Computed values

Within hybrid DFT (HSE06), NaLi3Mg(CO3)3 in Pm is found to have a net moment of 0.0 μB/atom.
cubic Au$_{2}$Se in No. 224 was studied in r²SCAN+rVV10, where its volume equals 28 Å³/atom.
Within an independent-particle absorption spectrum (r²SCAN, shifted to HSE06's gap), trigonal Li$_{2}$ThN$_{2}$ in No. 164 (gap: HSE06, wavelength: 589, thickness: 500) is found to have a calculated height of the onset of absorption above the band gap of 0.31 eV, a spread of the onset of absorption between polarisations of 0.19 eV, an absorption coefficient at 589 nm of 0.00 per μm, a limiting solar efficiency of a film 500 nm thick of 1.0 %, a refractive index at 589 nm of 2.54 and a birefringence at 589 nm of 0.272.
tetragonal NaZnP in No. 129 was studied in r²SCAN, of the electrons alone, where its refractive index equals 2.797 and its birefringence equals 0.449.
Ir2ReO6 in P42/mnm was studied in DFT (r2SCAN), where its density equals 11.40 g/cm³ and its states at Fermi level equals 0.21 per eV per atom.
Within HSEsol, tetragonal CsGaSe$_{2}$ in No. 119 is found to have a calculated band gap of 2.0 eV.
rhombohedral NbBe$_{4}$C$_{3}$ in No. 166 was studied in r²SCAN, from the elastic constants, where its longitudinal sound speed of a polycrystal equals 11.19 km/s, its shear sound speed of a polycrystal equals 7.28 km/s and its Debye temperature from the elastic constants equals 1192 K.
Yb-124 (Ba$_{2}$YbCu$_{4}$O$_{8}$) was studied in DFT (r2SCAN), where its energy of formation equals -1.8 eV/atom.